DFT results

| Formula | Symmetry | Case | Method | Remark | Result |
|---|---|---|---|---|---|
| Hg2La | P6/mmm, no. 191 | biaxially strained by -3% in the (0001) plane, cell otherwise fixed | PBE | doubtful: differences from other cells or methods may come from unequal k-meshes, smearings or other settings | softest optical mode frequency at q = 0 (negative if unstable) 43.80 cm^-1 |
| BiCl3 (bismuth trichloride) | - | two-dimensional crystal | PBE | - | ionisation energy 7.84 eV |
| ordered TiGe0.5Si1.5 | P2/c, no. 13 | biaxially strained by +2% in the (001) plane | PET-OMAD-S (machine-learned potential) | - | strain energy 9.274 meV per atom; mean in-plane stress σ∥ (positive = tensile) 5.020 GPa |
| Al5Cu2Ni3 | P4/mmm, no. 123 | under uniaxial strain of +3% in the [110] direction | PBE | - | average transverse strain -0.942 % |